{"compound": "single-atom F on monolayer h-BN", "method": "r2SCAN+rVV10", "distance to the nearest N atom (at the easiest hop's saddle) [Å]": 2.08, "height above the clean surface's outermost atom (at the easiest hop's saddle) [Å]": 1.96, "Bader charge (at the easiest hop's saddle) [e]": -0.46, "magnitude of its Hirshfeld spin moment (at the easiest hop's saddle) [μB]": 0.50}